Formula & Case & Theory & Remark & Shift in activation energy due to zero-point vibrations [eV] & pre-exponential factor k$_0$ of the rate coefficient at 300 °C [s⁻¹] \\
\hline
subsurface H migration toward the (110) surface of Mo & least strongly bound atom of the H adlayer (14.3 nm⁻², 8 per cell), from its lowest-energy site within 2.15 Å below the surface to its lowest-energy adsorption site, other adatoms remaining on the surface & rev-vdW-DF2 & not checked against measurements; rough, as the saddle is mainly a motion of other atoms; the saddle leads to a state with another adatom moved & -0.07 & 1.2e+13 \\